First-principles data

Within HSE06, the F(O)-F(O) complex in polar orthorhombic hafnium oxide (Pca21) (charge -1, spin 1/2, on the O site with 3 Hf at a mean 2.10 Å and the O site with 4 Hf at a mean 2.18 Å, about C1 symmetry, nucleus: F with 3 Hf at 2.12 to 2.30 Å, 1 F at 2.24 Å and 2 O at 2.32 to 2.43 Å, part of the defect, 3.28 Å from the atom with the most spin) (remark: this charge is never the stable one; the electron may be partly the host's own; in a test radical the isotropic part was over 25% off the all-electron value) is found to have a ¹⁹F isotropic hyperfine interaction A_iso of 71.5 MHz and an anisotropic hf coupling A_aniso of ¹⁹F (A∥ = A_iso + 2A_aniso) of 11.4 MHz.
A Ga atom (with a share of the trapped electrons; neighbours O at 1.87, 1.89 and 1.92 Å; nearest metal Zn at 2.31 Å; 4.15 Å from the defect) at interstitial H (charge -1; as a hydroxyl; nearest metals Zn at 2.2 Å, Zn at 2.5 Å, Ga at 2.5 Å, Ga at 2.7 Å and Ga at 2.7 Å) in amorphous gallium-zinc oxide (2:1 Ga:Zn) was studied in LAK ΔSCF on r²SCAN geometries (remark: not checked against measurements; a learned potential made the glass; the structure isn't a minimum in HSE06; metals trap two of the electrons; includes a lasting rearrangement of the glass; without the cell's charged background, about 0.2 eV higher per unit of positive charge), where its Ga 2p XPS binding energy shift vs. the mean over Ga atoms in the defect-free film equals -1.07 eV.
An O atom (bonded to 2 In and 2 Ga; 3.34 Å from the defect) at an O vacancy holding one H (charge +1; as H on metal; the missing O was bonded to 3 Ga; nearest metals Ga at 1.7 Å, Ga at 2.1 Å, Ga at 2.2 Å, Ga at 3.4 Å and Ga at 3.6 Å) in amorphous In-Ga oxide (In:Ga = 1:5) was studied in r2SCAN (remark: not checked against measurements; a learned potential made the glass; the structure isn't a minimum in HSE06; without the cell's charged background, about 0.2 eV higher per unit of positive charge; with the core hole its sign may differ), where its initial-state ΔBE(O 1s) vs. the O mean in the defect-free film equals -0.15 eV and its change in the atom's initial-state O 1s binding energy on introducing the defect equals 0.05 eV.
Within DD-PBE0 on HSE06 geometries, Be on Al's site next to Mg on Al's site in wurtzite AlN (P63mc) (charge 0, spin 1, about C1 symmetry, nucleus: N with 1 Be at 1.70 Å, 2 Al at 1.92 to 1.95 Å and 1 Mg at 2.21 Å, 3.22 Å from the atom with the most spin) is found to have a ¹⁴N isotropic hyperfine coupling constant of 9.69 MHz, a ¹⁴N anisotropic hyperfine constant b (A∥ = a + 2b) of 16.5 MHz, a quadrupolar coupling constant CQ for nitrogen-14 of 5.45 MHz and a spin-up minus spin-down electron count in the atom's Voronoi cell of 0.735 electrons.
Within rev-vdW-DF2, SiH3Cl* dissociation into SiH2Cl* and H* on the Si-terminated (112) surface of tetragonal MoSi2 with 19.4 preadsorbed Mo atoms per nm² (surface cell area 1.24 nm²) (remark: this method missed its lab check on clean surfaces' barriers; an adsorbed state may be short-lived; it may split as it lands; the path may rise further; only an estimate, as no saddle converged) is found to have an activation energy from the adsorbed reactant of 0.24 eV.
The reaction HF(g) → HF(surface, split or whole) on restructured pre-fluorinated wurtzite ZnO(10-10) carrying F, following adsorption of 6.0 HF nm⁻² (1.34 nm² surface cell) was studied in RPBE//r²SCAN+rVV10 (remark: not checked against measurements; a rebuilt layer, which a real surface needn't reach), where its mean energy change of the reaction on going from zero to this coverage equals -0.33 eV and its mean reaction energy between 4.5 nm⁻² and this coverage equals -0.76 eV.
The F(i)-Na(Ca) complex in alpha-calcium fluoride (defect charge of 0) was studied in r2SCAN, where its Bader effective charge of an individual F atom at a distance of 1.1 Å from the defect center equals -0.16 e, its Bader charge on a single F atom at 2.1 Å from the defect centre, the lower of 2 distinct values there equals -0.55 e, its Bader charge of one F atom 2.1 Å from the defect center (higher value of the 2 types at that distance) equals -0.31 e, its average Bader charge of 3 F atoms 2.5 Å from the defect center equals -0.84 e, its Bader effective charge of an individual F atom at a distance of 2.6 Å from the defect center equals -0.85 e and its Bader effective charge of an individual F atom at a distance of 3.0 Å from the defect center equals -0.84 e.
Within HSE06, an As dangling bond (backed by two Ga and one In) with added OH near the interface of Al2O3 on In0.5Ga0.5As(110) (interface 2: lower (110) face of In0.5Ga0.5As abutting Al2O3, 1.0 Å into In0.5Ga0.5As) (remark: one site in one model; the site was built around H, so may be tight; a lower structure may be missing; the passivant also bonds to other atoms; not checked against measurements) is found to have a binding energy of OH at the defect relative to a free OH radical (positive if bound), same charge 0 before and after of 2.48 eV, a binding energy of OH at the defect relative to a free OH radical (positive if bound), same charge -1 before and after of 1.03 eV, an OH removal energy to a free OH radical with EF at the In0.5Ga0.5As valence-band maximum of 2.36 eV, an OH binding energy vs. the free radical, positive when bound, EF at In0.5Ga0.5As mid-gap of 2.10 eV and an E_bind (> 0 for bound) with respect to free OH•, EF at CBM(In0.5Ga0.5As) of 1.84 eV.
Ge on Y's site next to Hf on Y's site in cubic Y2O3 (Ia-3) (charge -1, spin 1/2, on the Y site with 6 O at a mean 2.28 Å and the Y site with 6 O at a mean 2.28 Å, about C1 symmetry, nucleus: Hf with 6 O at 1.97 to 2.22 Å, part of the defect, 3.86 Å from the atom with the most spin) was studied in PBEsol on HSE06 geometries, where its spin-up minus spin-down electron count in the atom's Voronoi cell equals -0.001 electrons.
Sb_Al at the Al core of the 90° Shockley partial dislocation in AlSb (aluminum antimonide) (F-43m) (Burgers vector 1/6⟨112⟩, line along ⟨110⟩, glide plane (111), core structure: glide set, with the double-period reconstruction, one defect per 17.5 Å of line) was studied in HSE06 on r²SCAN geometries (remark: the same calculation in r2SCAN missed its lab check in Si; includes the potential of a charged line, which depends on the cell), where its Eb to the dislocation (q = +1, Eb > 0 attractive) equals 1.37 eV and its Eb to the dislocation (q = +2, Eb > 0 attractive) equals 1.72 eV.
Within rev-vdW-DF2, F diffusion along the coincidence interface of Rh(111) with two sheets of graphene (13 surface cells on 16 of graphene, rotated 13.9°, with graphene strained by -1.6% and -1.6%) (remark: the same calculation in r2SCAN missed its lab check; an idealized interface) is found to have an excess energy of F on a substitutional site over the most favorable F configuration there of 0.71 eV and a ΔE(F_i) relative to the most stable F state there of 0.00 eV.
Within PBEsol ΔSCF on r²SCAN+rVV10 geometries, an O atom (bonded to C, and to Ti of the surface) of intact adsorbed butanal on anatase TiO2(001) hydroxylated to 4.7 terminal OH groups/nm² (coverage 0.78 × 10¹⁴ cm⁻²) (remark: not checked against measurements; the real surface's full reconstruction is left out; at best metastable, as a reacted form is lower; a bond of the surface opens) is found to have a core-level O 1s binding-energy shift (relative to O bonded to C in gaseous butanal) of -1.30 eV.
The removal of one surface atom as AlF3(g) on rearranged form of fluorinated α-Al2O3(1-102), with terminal F and bridging F, after adsorbing 4.9 HF per nm² (1.22 nm² surface cell) was studied in rev-vdW-DF2//r²SCAN+rVV10 (remark: not checked against measurements; a rebuilt layer, which a real surface needn't reach; an upper bound), where its removal energy of the most easily removed site found, with surface species providing any ligands equals 2.75 eV.
Within RPBE at r²SCAN's lattice, S on Si's site in zinc-blende SiGe (F-43m) (an ordered alloy, charge +1, Td symmetry, atom: the defect's S, with 4 Ge as neighbours) (remark: the cell may be too small) is found to have an Einstein wavenumber ν̃_E in the stiffest direction with the remaining atoms held fixed (supercell of 64 sites, one k-point) of 214 cm-1.
Within harmonic transition-state theory on RPBE//rev-vdW-DF2, Mo(CH2CHCHCH2)(CH2CHCCH2)* dissociation into Mo(CH2CHCHCH2)* and CH2CHCCH2* on O-precovered Mo(110) (8.0 O/nm²) (surface cell area 1.12 nm²) (remark: the layer rearranges into a higher form than its reference, and a lower one may exist; DFT didn't follow the whole path) is found to have a log10 of the forward rate constant in s⁻¹ at 200 °C of 1.8, a log10 of the forward rate constant in s⁻¹ at 300 °C of 3.8, a log10 of the forward rate constant in s⁻¹ at 400 °C of 5.2 and a log10 kb (s⁻¹ per site, unit coverages) at 300 °C of 1.0.
Within LAK + Landauer transport, the Ta impurity in a Σ7 [-111](321) symmetric tilt boundary of FCC Rh (substitutional at Rh site, 1.23 solute atoms/nm²) (remark: the same calculation in r2SCAN missed its lab check on pure metals' clean boundaries; may not be converged) is found to have an added area-specific resistance vs. the undoped boundary of 0.031 fΩ m², an area-normalized resistance of 0.526 fΩ m², a mean electron reflectance of 55.0 % and an area-normalized Landauer conductance of 1.047 ×10¹⁵ S/m².
the SiF3-N(SiH3)2 + H3PO4 reaction in water (Si–N bond breaking, silicon nitride cluster model) (2 extra explicit H2O, [etchant] = 1 M, associative pathway) was studied in ωB97M-V/C-PCM//B3LYP-D4 (remark: this method missed its lab check), where its ΔG (separated reactants → TS4, Si–O bond forms, T = 25 °C) equals 36.0 kJ/mol, its ΔG(separated reactants → adduct Int4) at 25 °C equals -0.9 kJ/mol, its G(TS5) − G(separated reactants) for H transfer at 25 °C equals -0.5 kJ/mol, its Gibbs free energy at 25 °C of adduct intermediate Int5 referenced to the infinitely separated reactants equals -1.8 kJ/mol, its Gibbs energy of the sixth transition state relative to the separated reactants (Si-N breaks and H transfer, 25 °C) equals 25.4 kJ/mol and its ΔG of the product complex vs. separated reactants (25 °C) equals -19.9 kJ/mol.
an α-In2Se3-type monolayer of AlInSe3 (Se-Al-Se-In-Se from the bottom) (the polar form is the one with its fourfold metal below, in a form with sixfold metals and the middle anion off-centre, on the polar form's lattice) was studied in PBEsol (remark: not checked against measurements), where its ΔE_tot w.r.t. the polar polymorph equals 42.57 meV per 5-atom cell.
Within DD-RSH-CAM, Au on Al's site in luzonite Ga3AlAs4 (P-43m) (an ordered alloy) is found to have a photoluminescence linewidth at room temperature for recombination of a conduction-band electron with the defect in charge state -1 of 0.23 eV.
Within transition-state theory on rev-vdW-DF2//r²SCAN+rVV10, the etch step (*N)3SiF + HF(g) → (*N)2SiF2 + *NH (HF breaking the Si-N back bond) on a-Si3N4 surface model with 4.3 NH2 sites and 4.3 NH sites per nm² (at the silicon atom that originally has one 1.61 Å Si-F bond and 1.74, 1.74 and 1.75 Å Si-N bonds, losing the 1.75 Å bond, 1.16 nm² per cell) (remark: r2SCAN+rVV10 missed its lab check on barriers; a proton is already shared or passed in the adsorbed state; its edge-sharing tetrahedra may be unusually reactive; one patch of a glass that a learned potential made; one site of one small amorphous model; the surface is metastable, as it has a lower form) is found to have a common logarithm of the rate coefficient in s⁻¹ for crossing the barrier from the adsorbed state at 25 °C of -19.8, a common logarithm of the rate coefficient in s⁻¹ for crossing the barrier from the adsorbed state at 250 °C of -5.8 and a common logarithm of the rate coefficient in s⁻¹ for crossing the barrier from the adsorbed state at 600 °C of 1.8.
Within CCSD(T)//ωB97X-D3(BJ), the gas-phase dissociative electron attachment e⁻ + Ge(OH)(OtBu) → Ge(OtBu)⁻ + OH (remark: not checked against measurements) is found to have a thermochemical threshold Eth(0 K) of 3.88 eV.
Within PW6B95-D3(BJ)//ωB97X-D3(BJ), an intermediate in the gas-phase protonolysis reaction Nb(OH)3Cl2 + H2O → Nb(OH)4Cl + HCl (on the singlet surface, old H-O bond retained and new Nb-O bond formed, other reacting bonds absent) (remark: not checked against measurements) is found to have a ΔH_298 with respect to the isolated reactants of -4.0 kJ/mol.
Within HSE06, Fe on Ga's site next to a vacancy of N in wurtzite GaN (P63mc) (net spin 5 μB at charge +3 and 4 μB at charge +2, in a metastable form at charge +2) (remark: such energies were too low in their lab check) is found to have a photon energy of vertical emission on electron capture at charge +3, if radiative of 1.85 eV and an E_opt (vertical), hole photoionization to the valence band from charge +3 of 1.36 eV.
Within optB88-vdW//rev-vdW-DF2, the reaction Ni(iPr-amd)2* → Ni(iPr-amd)* + iPr-amd* on Ni/Si-terminated NiSi(010) (axes b < a < c) (iPr-amd: N,N'-diisopropylacetamidinate) (remark: the same calculation in rev-vdW-DF2 missed its lab check; the surface itself rearranges) is found to have an activation energy from the adsorbed reactant of 0.29 eV.